DFT results

r²SCAN+rVV10 run on alpha-cristobalite SiO2 (101) surface carrying 4.9 × 10¹⁴ single silanols/cm², band of the Si-O stretch of OH bonded to Si (2 modes per cell) at the reacting site after the step Hf-O-H* + InMe3 → Hf-O-InMe2* + CH4 (earlier: HfCl4 binds at O-H and loses Cl as HCl, then H2O replaces the grafted group's Cl with OH, releasing HCl (three times)), simulation cell of 1.6 nm² (remark: the product may have lower forms) finished: mean bond length ⟨r⟩ of the stretching bonds = 1.614 Å, Cartesian interatomic force constant along the bond = 28.1 eV/Å², contrib. of named motion to band = 78 %